First-principles data

half-Heusler HfNiSn (space group F-43m), Hf vacancy | r2SCAN with HSE06 band edges (remark: further charges may be stable) | unpaired-spin count for q = 0: 2 | unpaired-spin count for q = -1: 3 | unpaired-spin count for q = -2: 2